With PBEsol, we obtain for TlCaBr3 (Pm-3m) (on the lattice of CsCaBr3) a directional harmonic mean hole mass ⟨1/m<sub>h</sub>*⟩⁻¹ of 1.429 m0.